Calculated properties

Task: estimate the r²SCAN result for a neutral Cu_Al center (next to 3 Cu) in Al3CuY3 [No. 2] (relative to the pure elements, supercell of 28 atoms).
Answer: formation energy E_f 0.87 eV

Task: estimate the HSE06 result for a neutral V_Zn center (site 2 of 4) in CdSSeZn [No. 160] (relative to the pure elements, supercell of 48 atoms) (remark: doubtful: it includes the strain energy of another functional's geometry).
Answer: formation energy E_f 4.83 eV

Q: What does r²SCAN give for a neutral V_H center (1-fold site) in H5K3Mn [No. 140] (relative to the pure elements, supercell of 36 atoms) (remark: not the ground state)?
A: The formation energy E_f is 1.29 eV.

Q: What does r2SCAN+rVV10 give for a neutral Ir_i center in IrNiO6Sr3 [No. 167] (relative to the pure elements, supercell of 44 atoms)?
A: The formation energy E_f is 3.53 eV.